We ran GW (G₀W₀@PBE) on AlGaN2 (P3m1) and found that its computed band gap is 4.32 eV.
We ran GW (G₀W₀@PBE) on ordered Sc0.5In0.5N (P3m1) (-1% biaxial strain in the (0001) plane) and found that its computed band gap is 2.14 eV.
We ran HSE03 on PbTiO2S (Amm2) (at 8 GPa) and found that its computed band gap is 1.43 eV.
When a sheet of TaSe2 (+3% uniaxial strain along a shortest lattice vector) is calculated with DFT-LDA, the computed band gap is 0.00 eV.
When PtSnS2Se2 (P2/m) is calculated with B3LYP, the computed band gap is 1.28 eV.
We ran GW (G₀W₀@PBE) on w-BN (P63mc) (-2% uniaxial strain along [11-20]) and found that its computed band gap is 6.53 eV. As measured, unstrained BN (phase not stated) has a band gap of 6.0 eV.
When ZnS (P63/mmc) is calculated with PBE+D3(BJ), the computed band gap is 0.41 eV. When ZnS (phase not stated) is measured, the band gap is 3.68 eV (bulk, approximate value).
We ran HSEsol on Mg3PAs (Pmm2) (+3% biaxial strain in the (010) plane, other dimensions held) and found that its computed band gap is 1.80 eV.